Simulation summary

When Co2GaAl [No. 123] is calculated with DFT-PBE, the softest optical mode frequency at q = 0 (negative if unstable) is 184.2 1/cm.

When InGa3Al2N6 [No. 156] is calculated with PET-MAD-S 1.6 (machine-learned potential), the softest optical mode frequency at q = 0 (negative if unstable) is 66.02 1/cm.

We ran PET-OMAD-S (machine-learned potential) on HgZnSSe [No. 156] and found that its softest optical mode frequency at q = 0 (negative if unstable) is 22.03 1/cm.

When wurtzite CuI [P63mc] is calculated with AM05, the softest optical mode frequency at q = 0 (negative if unstable) is 36.64 1/cm.